DFT results

WMoCo6 [P4/mmm] was studied in PET-OMat-S (machine-learned potential), where its shear modulus (Hill average) equals 123.8 GPa, its Young's modulus (Hill average) equals 318.4 GPa, its elastic constant C11 equals 360.5 GPa, its elastic constant C12 equals 191.5 GPa, its elastic constant C13 equals 190.4 GPa and its elastic constant C33 equals 359.5 GPa.

Within DFT-PBEsol, Li3As [P63/mmc] (on the lattice of Li3Sb) is found to have a shear modulus (Hill average) of 16.88 GPa, a Young's modulus (Hill average) of 36.93 GPa, an elastic constant C11 of 39.47 GPa, an elastic constant C12 of 8.56 GPa and an elastic constant C13 of -2.75 GPa.

HfTi3Nb2N6 [P4/mmm] was studied in PET-OMat-S (machine-learned potential), where its shear modulus (Hill average) equals 131.0 GPa, its Young's modulus (Hill average) equals 337.8 GPa, its elastic constant C11 equals 453.6 GPa, its elastic constant C12 equals 232.8 GPa, its elastic constant C13 equals 135.2 GPa and its elastic constant C33 equals 493.6 GPa.

Zn3PbTe4 [P63mc] was studied in DFT-PBEsol, where its shear modulus (Hill average) equals 3.75 GPa, its Young's modulus (Hill average) equals 10.92 GPa, its elastic constant C11 equals 48.42 GPa, its elastic constant C12 equals 32.28 GPa and its elastic constant C13 equals 35.51 GPa.

Sr6SnGeO2 [Imm2] was studied in MACE-MPA-0 (machine-learned potential), where its shear modulus (Hill average) equals 31.92 GPa, its Young's modulus (Hill average) equals 78.18 GPa, its Poisson's ratio (Hill average) equals 0.225, its longitudinal speed of sound in a polycrystal equals 4.388 km/s, its transverse speed of sound in a polycrystal equals 2.614 km/s and its elastic Debye temperature equals 288.5 K.

Within MACE-MPA-0 (machine-learned potential), Ti2Al3C4 [P6_3/mmc] is found to have a shear modulus (Hill average) of 127.3 GPa, a Young's modulus (Hill average) of 319.8 GPa, an elastic constant C11 of 427.4 GPa, an elastic constant C12 of 182.5 GPa, an elastic constant C13 of 118.8 GPa and an elastic constant C33 of 314.2 GPa.

Within PET-MAD-S 1.6 (machine-learned potential), Pd2GaSb [Pmn2_1] is found to have a shear modulus (Hill average) of 37.42 GPa and a Young's modulus (Hill average) of 100.5 GPa.

Within PET-OMAD-S (machine-learned potential), Pt5Pd3Si8 [Pm] is found to have a shear modulus (Hill average) of 63.51 GPa and a Young's modulus (Hill average) of 170.0 GPa.